Computed values

(110) O6SrV2 surface (No. 12), thickness t = 6.7 Å
functional: LDA
surface energy: 0.59 J/m²

(101) Al2Co3Mn surface (No. 123), thickness t = 5.4 Å
functional: r2SCAN
remark: doubtful
surface energy: 2.52 J/m²

SrNiO3 (Pnma), (001) surface, 5.3 Å film
functional: MACE-MPA-0 (machine-learned potential)
remark: doubtful
surface energy: 1.05 J/m²

(101) Ga6Sr surface (No. 125), thickness t = 9.5 Å
functional: PBEsol
remark: doubtful: the cells may differ in a second way, such as a distortion that only some of them made, so their differences needn't come from the stated change
surface energy: 0.92 J/m²

Cu2Al (Cmcm), (001) surface, 8.5 Å film
functional: EAM (force field)
surface energy: 1.18 J/m²

YPd5Al2 (I4/mmm), (100) surface, 10.2 Å film
functional: HSE06
remark: doubtful: it includes the strain energy of another functional's geometry
surface energy: 1.58 J/m²

(001) C2CsN5 surface (No. 15), thickness t = 9.0 Å
functional: LDA
remark: doubtful: it includes the strain energy of another functional's geometry
surface energy: 0.16 J/m²

(010) Ag3InSn2 surface (No. 63), thickness t = 8.5 Å
functional: LDA
remark: doubtful: it includes the strain energy of another functional's geometry
surface energy: 0.96 J/m²

(110) ordered SnAs0.8P0.2 surface (No. 139), thickness t = 11.3 Å
functional: PET-MAD-S 1.6 (machine-learned potential)
surface energy: 0.38 J/m²

(100) AlRh5 surface (No. 65), thickness t = 11.3 Å
functional: r²SCAN+SOC
remark: doubtful: it includes the strain energy of another functional's geometry
surface energy: 2.46 J/m²

BeHgS2 (I-42d), (110) surface, 5.8 Å film
functional: MACE-MPA-0+D3(BJ) (machine-learned potential)
surface energy: 0.63 J/m²

(100) Te2Y surface (No. 129), thickness t = 11.0 Å
functional: PET-OMAD-S (machine-learned potential)
surface energy: 0.48 J/m²

(110) ordered YSc0.5In0.5N2 surface (No. 25), thickness t = 8.4 Å
functional: HSE06
surface energy: 2.22 J/m²

(001) HfPd2Pt surface (No. 63), thickness t = 6.9 Å
functional: HSE06
remark: doubtful: it includes the strain energy of another functional's geometry
surface energy: 1.67 J/m²

CdHg2STe2 (Imm2), (100) surface, 8.9 Å film
functional: r2SCAN
surface energy: 0.20 J/m²

HfTi3C2N2 (P4mm), (110) surface, 6.5 Å film
functional: SevenNet-l3i5 (machine-learned potential)
surface energy: 1.61 J/m²